fluorosilicate glass (SiOF) with 7 atomic percent fluorine (model composition Si$_{36}$F$_8$O$_{68}$), reaction Si-O + H2S → Si-SH + H-O of one molecule with one Si-O bond, at the bond with the lowest transition state found
functional: rev-vdW-DF2 on r2SCAN+rVV10 geometries
remark: barely checked against measurements; the glass is a bond-switching model; probably about 0.2 eV too low, to judge by coupled cluster on molecules
activation energy relative to the molecule's lowest-energy state next to the bond: 1.63 eV

zinc-blende-structure ZnS(110), clean, etch step CCl4(g) → CCl3 (near the surface, with no covalent bond to it) + Cl (on 1 Zn), where the CCl3 is held as a cation (CCl4 breaking its C-Cl bond), 1.22 nm² cell
functional: HSE06-D3(BJ)//r2SCAN+rVV10
remark: not checked against measurements; the saddle may be that of another motion
intrinsic activation energy (relative to the adsorbed reactant): 1.27 eV
energy of the transition state relative to the isolated reactants: 0.69 eV
reverse activation energy: 0.08 eV
effective barrier, defined as the largest rise from any state to a later state: 1.27 eV

otherwise clean InP(111)A-2×2, reaction C2H5* → H* + C2H4(g) (β-hydride elimination; the group's β H atom goes to a surface P atom that is bonded to its site) at two bonded surface atoms (In-C2H5 and bare P), 1.80 nm² cell
functional: RPBE//r2SCAN+rVV10
remark: not checked against measurements
ΔE‡: 1.37 eV
activation energy of the reverse reaction starting from the adsorbed products: 0.51 eV

H-passivated Si(111), reaction CH3(g) + H* → CH4(g) (abstraction by a radical) at a surface Si atom, 1.15 nm² cell
functional: r2SCAN+rVV10
remark: this method missed its lab check on barriers
activation barrier from the adsorbed state: 0.06 eV
apparent activation energy (TS relative to the separated reactants): -0.03 eV
activation energy of the reverse reaction starting from the adsorbed products: 1.25 eV
energetic span δE, max(E$_j$ − E$_i$) with state j after state i, desorption included: 0.08 eV

otherwise clean Si$_{0.5}$Ge$_{0.5}$(001)-(2×1) coherently strained to Si (−2.0% strain), reaction OH* → O* + H* (decomposition of an adsorbed fragment; the group's H moves to a surface Si atom that is two bonds from its site, and its O atom bonds to a surface Ge atom that is bonded to its site) at the two atoms of one dimer (Si-OH and Si-H), 2.36 nm² cell
functional: RPBE//r2SCAN+rVV10
remark: r2SCAN+rVV10 missed its lab check on barriers; one random arrangement of the alloy
ΔE‡: 1.44 eV
reverse activation energy: 1.03 eV

bare InAs(110) surface, reaction H2O → OH* + H* (dissociative adsorption), 1.57 nm² cell
functional: HSE06-D3(BJ)//r2SCAN+rVV10
remark: r2SCAN+rVV10 missed its lab check on barriers
activation barrier from the adsorbed state: 1.70 eV
apparent activation energy (TS relative to the separated reactants): 0.88 eV
reverse activation energy: 0.57 eV

rutile TiO$_2$(110) slab chlorinated to 2.6 terminal Cl and 2.6 bridging Cl per square nanometer, etch step *TiCl2 + HCl(g) → *TiCl2-Cl + H (on 1 O), where Cl is shared with Ti (HCl splitting its H-Cl bond), at a site where one Ti atom starts bonded to O at 1.83, O at 1.84, O at 1.96, O at 2.01, Cl at 2.47, Cl at 2.50 Å, 1.15 nm² cell
functional: r2SCAN+rVV10
remark: not checked against measurements; a higher saddle may lie on the way; includes the strain of a crowded layer; sensitive to the slab's thickness; the saddle covers only a later part of the step
intrinsic activation energy (relative to the adsorbed reactant): 1.31 eV
energy of the transition state relative to the isolated reactants: 0.62 eV
effective barrier, defined as the largest rise from any state to a later state: 1.31 eV

bare Re(0001), reaction WF6 → WF5* + F* (dissociative adsorption), 1.05 nm² cell
functional: r2SCAN+rVV10
remark: this method missed its lab check on barriers; a barrierless path may exist; a higher saddle may lie on the way; the saddle covers only a later part of the step
activation barrier relative to the start of the reaction pathway: 0.02 eV
apparent activation energy (TS relative to the separated reactants): -1.24 eV
energetic span of the reaction path (largest rise from any state to a later one): 0.02 eV

hydroxylated ($\bar{1}$11) surface of monoclinic HfO$_2$, bearing 2.3 terminal and 2.3 bridging OH groups per square nanometre, reaction O-H* + O-Ti(OiPr)3* → (O)2Ti(OiPr)2* + iPrOH (later ligand exchange; following O-H* + Ti(OiPr)4 → O-Ti(OiPr)3* + iPrOH; the grafted Ti is bonded to two O of the surface), 1.31 nm² cell
functional: RPBE//r2SCAN+rVV10
remark: r2SCAN+rVV10 missed its lab check on barriers; a higher saddle may lie on the way; a lower path may exist
ΔE‡: 1.81 eV
activation energy of the reverse reaction starting from the adsorbed products: 0.04 eV
energetic span δE, max(E$_j$ − E$_i$) with state j after state i, desorption included: 1.81 eV

AlN(0001) otherwise covered with H, reaction N2H4(g) + C2H5* → N2H3* + C2H6(g) (exchange with a surface group; the molecule's H atom bonds to the surface group's C atom, and the rest of the molecule stays on the surface) at a surface Al atom, H on three top atoms in four, a neighbouring Al bears H, 1.00 nm² cell
functional: r2SCAN+rVV10
remark: not checked against measurements; the surface rearranged as it relaxed
E$_a$ (from the adsorbed state): 1.50 eV
ΔE‡ relative to separated reactants: -1.09 eV
E$_a$,rev (from adsorbed products): 2.08 eV

Al(111) clean surface, reaction N2H4 → NHNH2* + H* (dissociative adsorption), 1.10 nm² cell
functional: rev-vdW-DF2//r2SCAN+rVV10
remark: r2SCAN+rVV10 missed its lab check on barriers
activation barrier from the adsorbed state: 0.90 eV
apparent activation energy (TS relative to the separated reactants): 0.05 eV
reverse activation energy: 1.23 eV

(110)-oriented ZnF$_2$ surface, ligand transfer F* + SiBr4 → Br* + SiFBr3, which hands Br to a top Zn atom (originally bonded to 5 F), 1.65 nm² cell
functional: ωB97M-V//r2SCAN+rVV10
remark: r2SCAN+rVV10 missed its lab check on barriers
intrinsic activation energy (relative to the adsorbed reactant): 0.63 eV
energy of the transition state relative to the isolated reactants: -0.23 eV
E$_a$,rev (from the adsorbed products): 1.12 eV

α-cristobalite SiO2(101) with 4.9 single silanols per nm², reaction O-AlBr2* + NH3 → O-AlBr(NH2)* + HBr (co-reactant's ligand exchange; following O-H* + AlBr3 → O-AlBr2* + HBr; the grafted Al is bonded to one O and one OH of the surface), 1.63 nm² cell
functional: HSE06-D3(BJ)//r2SCAN+rVV10
remark: r2SCAN+rVV10 missed its lab check on barriers; a lower path may exist; the saddle covers only part of the step; the saddle may be that of another motion
E$_a$ (from the adsorbed state): 2.08 eV
ΔE‡ relative to separated reactants: 0.83 eV

hydroxylated (0001) surface of α-Al$_2$O$_3$ with a bridging OH density of 15.3 nm⁻², reaction Fe(CO)5 → Fe(CO)4* + CO (neutral ligand's displacement), 1.37 nm² cell
functional: ωB97M-V//r2SCAN+rVV10
remark: not checked against measurements
activation barrier from the adsorbed state: 1.72 eV
apparent activation energy (TS relative to the separated reactants): 1.08 eV
activation energy of the reverse reaction starting from the adsorbed products: 0.83 eV
energetic span δE, max(E$_j$ − E$_i$) with state j after state i, desorption included: 1.72 eV

clean Ge(001)-2×1, reaction H2Se(g) → SeH* + H* (dissociative adsorption) at neighbouring atoms of two dimers in one row (bare Ge and bare Ge), 2.56 nm² cell
functional: r2SCAN+rVV10
remark: this method missed its lab check on barriers
activation barrier from the adsorbed state: 0.07 eV
apparent activation energy (TS relative to the separated reactants): -0.80 eV
reverse activation energy: 0.92 eV

diamond(100)-(2×1), with one H on each dimer atom, etch step (*C)2(*CH)CH + HCl(g) → (*C)2(*CH)CCl + H2(g) (HCl replacing H), 1.01 nm² cell
functional: RPBE//r2SCAN+rVV10
remark: r2SCAN+rVV10 missed its lab check on barriers
energy barrier from the adsorbed reactants to the transition state: 3.15 eV
E(TS) − E(separated reactants): 3.22 eV
reverse barrier height measured from the adsorbed product state: 2.26 eV
maximum energy increase from any state to any later state along the reaction path, counting desorption: 3.22 eV

OH-functionalized amorphous InGaZnO$_4$ (6.9 groups/nm²), reaction O-H* + SnCl4 → O-SnCl3* + HCl (first ligand exchange), 1.16 nm² cell
functional: r2SCAN+rVV10
remark: this method missed its lab check on barriers; a higher saddle may lie on the way; no saddle was found; one patch of a glass that a learned potential made; other bonds change too
E$_a$ (from the adsorbed state): 1.39 eV

amorphous SnO$_2$ network, reaction Sn-O + NH3 → Sn-NH2 + H-O of one molecule with one Sn-O bond, at one 2.01 Å bond picked for a low transition state, with the attacked Sn bonded to 6 O, and the leaving O to 3 Sn at angles of 132° and 138° to the bond
functional: rev-vdW-DF2 on r2SCAN+rVV10 geometries
remark: barely checked against measurements; a learned potential made the glass; other bonds change too; probably about 0.2 eV too low, to judge by coupled cluster on molecules; the search is unsure in glasses with a metal; includes the molecule's move from another atom, where it may react more easily; the attacked bond doesn't fully break
activation energy relative to the molecule's lowest-energy state next to the bond: 0.50 eV

clean In0.25Ga0.75N(10-10), reaction Ga(CH3)3(g) → Ga(CH3)2* + CH3* (dissociative adsorption; Ga(CH3)2 goes to the N atom and CH3 to the Ga atom) at two bonded surface atoms (bare Ga and bare N), 1.39 nm² cell
functional: ωB97M-V//r2SCAN+rVV10
remark: r2SCAN+rVV10 missed its lab check on barriers; a barrierless path may exist; one random arrangement of the alloy; the saddle may be that of another motion
activation barrier from the adsorbed state: 0.06 eV
apparent activation energy (TS relative to the separated reactants): -1.82 eV
reverse activation energy: 0.81 eV

bare Cu2O(111), reaction ZnEt2 → ZnEt* + Et* (dissociative adsorption), 1.24 nm² cell
functional: RPBE//r2SCAN+rVV10
remark: r2SCAN+rVV10 missed its lab check on barriers; the reference surface relaxed to a lower form
E$_a$ (from the adsorbed state): 0.47 eV
ΔE‡ relative to separated reactants: 0.32 eV
reverse activation energy: 0.14 eV

bare (110)-oriented rutile GeO$_2$ surface, etch step *OH + *OH → *O + H2O(g) (H2O forming from OH and a neighbouring OH; once the site has reacted with 2 HF), 1.07 nm² cell
functional: rev-vdW-DF2//r2SCAN+rVV10
remark: not checked against measurements; sensitive to the slab's thickness; the initial surface may have a lower form
E$_{act}$: 2.02 eV
reverse barrier height measured from the adsorbed product state: 0.79 eV

a-Si$_3$N$_4$ slab carrying 4.3 F and 4.3 NH per nm² of surface, etch step (*N)2(*NH)SiF + HF(g) + H2O(g) → (*N)(*NH)SiF2 + *NH + H2O(g) (HF breaking the Si-N back bond (to *N), with H2O as the proton's relay), at the Si that starts bonded to F at 1.59, N at 1.69, N at 1.80 and N at 1.84 Å, whose 1.80 Å bond breaks, 1.16 nm² cell
functional: r2SCAN+rVV10
remark: this method missed its lab check on barriers; a lower path may exist; its edge-sharing tetrahedra may be unusually reactive; one patch of a glass that a learned potential made; one site of one small amorphous model; the surface is metastable, as it has a lower form
energy barrier from the adsorbed reactants to the transition state: 1.12 eV
E(TS) − E(separated reactants): -0.12 eV
reverse barrier height measured from the adsorbed product state: 0.80 eV

Si$_{44}$O$_{66}$ model of amorphous SiOₓ with x = 1.5, reaction Si-O + NH3 → Si-NH2 + H-O of one molecule with one Si-O bond, at the bond with the lowest transition state found
functional: PBE0-D3(BJ) on r2SCAN+rVV10 geometries
remark: barely checked against measurements; the glass is a bond-switching model; probably about 0.2 eV too low, to judge by coupled cluster on molecules
activation energy relative to the molecule's lowest-energy state next to the bond: 1.07 eV

otherwise H-passivated 4H-SiC(0001), reaction H(g) + NH2* → NH* + H2(g) (abstraction by a radical) at a surface Si atom, a neighbouring Si bears H, 0.98 nm² cell
functional: RPBE//r2SCAN+rVV10
remark: r2SCAN+rVV10 missed its lab check on barriers
activation barrier from the adsorbed state: 0.49 eV
apparent activation energy (TS relative to the separated reactants): 0.57 eV
activation energy of the reverse reaction starting from the adsorbed products: 0.37 eV
energetic span δE, max(E$_j$ − E$_i$) with state j after state i, desorption included: 0.57 eV

amorphous AlF3, ligand transfer F* + Hacac → acac* + HF, which hands acac to a top Al atom (originally bonded to 5 F), 1.39 nm² cell
functional: r2SCAN+rVV10
remark: this method missed its lab check on barriers; a higher saddle may lie on the way; a lower path may exist; one site of one small amorphous model; the barrier may be largely the molecule's release from another site
intrinsic activation energy (relative to the adsorbed reactant): 1.68 eV
energy of the transition state relative to the isolated reactants: -0.54 eV
E$_a$,rev (from the adsorbed products): 0.55 eV

bare β-Ga2O3(010), etch step HCl(g) → Cl (on 2 Ga) + H (on 1 O) (HCl splitting its H-Cl bond, starting over Ga and O), 1.37 nm² cell
functional: r2SCAN+rVV10
remark: not checked against measurements; no saddle was found; the surface is metastable, as it has a lower form
E$_a$ from the start of the path: 0.00 eV

β-phase ZrF$_4$(100) with a single added ZrF$_4$ unit, ligand transfer F* + AlCl(CH3)2 → Cl* + AlF(CH3)2, which hands Cl to the added Zr atom (originally bonded to 6 F), 1.54 nm² cell
functional: RPBE//r2SCAN+rVV10
remark: r2SCAN+rVV10 missed its lab check on barriers; a higher saddle may lie on the way; a lower path may exist; the saddle may be that of another motion
intrinsic activation energy (relative to the adsorbed reactant): 0.32 eV
energy of the transition state relative to the isolated reactants: -0.15 eV
E$_a$,rev (from the adsorbed products): -0.07 eV
highest overall barrier between any state and a later state, with the desorption step counted: 0.72 eV

non-crystalline Si$_2$N$_2$O with functional groups at areal densities of 1.7 nm⁻² (NH$_2$), 3.4 nm⁻² (OH) and 3.4 nm⁻² (NH), etch step (*NH)2(*O)SiF + HF(g) + H2O(g) → (*NH)(*O)SiF2 + *NH2 + H2O(g) (HF breaking the Si-N back bond, with H2O as the proton's relay), at the Si that starts bonded to F at 1.59, O at 1.64, N at 1.69 and N at 1.71 Å, whose 1.71 Å bond breaks, 1.18 nm² cell
functional: RPBE//r2SCAN+rVV10
remark: r2SCAN+rVV10 missed its lab check on barriers; a higher saddle may lie on the way; a proton is already shared or passed in the adsorbed state; its edge-sharing tetrahedra may be unusually reactive; one patch of a glass that a learned potential made; one site of one small amorphous model; the surface is metastable, as it has a lower form
energy barrier from the adsorbed reactants to the transition state: 1.52 eV

RuAl(110) surface carrying 1.0 Cl atoms per nm² on its terrace, etch step *RuCl2 + *Cl → RuCl3(g) (the Ru is an adatom, and takes Cl from the terrace), 1.00 nm² cell
functional: rev-vdW-DF2//r2SCAN+rVV10
remark: not checked against measurements; its electronic state is in doubt; r2SCAN+rVV10's magnetism here may be an artefact
kinetic barrier: 0.74 eV
activation energy of the reverse reaction, measured from an intermediate: 0.16 eV

bare MgO(100), reaction Si2Cl6 → SiCl3* + SiCl3* (dissociative adsorption; SiCl3 = trichlorosilyl), 1.41 nm² cell
functional: HSE06-D3(BJ)//r2SCAN+rVV10
remark: r2SCAN+rVV10 missed its lab check on barriers
activation barrier relative to the start of the reaction pathway: 0.64 eV
apparent activation energy (TS relative to the separated reactants): -0.26 eV
reverse barrier (from the adsorbed state): 2.11 eV
energetic span of the reaction path (largest rise from any state to a later one): 0.64 eV

HfF$_4$ in amorphous form, ligand transfer F* + AlH(CH3)2 → H* + AlF(CH3)2, which hands H to a top Hf atom (originally bonded to 6 F), 1.39 nm² cell
functional: HSE06-D3(BJ)//r2SCAN+rVV10
remark: r2SCAN+rVV10 missed its lab check on barriers; a lower path may exist; one site of one small amorphous model; the barrier may be largely the molecule's release from another site
intrinsic activation energy (relative to the adsorbed reactant): 1.12 eV
energy of the transition state relative to the isolated reactants: -0.76 eV
E$_a$,rev (from the adsorbed products): 0.67 eV
highest overall barrier between any state and a later state, with the desorption step counted: 2.25 eV

Cu(111) clean surface, reaction WCl4* → WCl3* + Cl* (further dissociation; following WCl5 → WCl4* + Cl*; the grafted W is bonded to seven Cu of the surface), 0.88 nm² cell
functional: r2SCAN+rVV10
remark: not checked against measurements
ΔE‡: 0.35 eV
reverse activation energy: 0.07 eV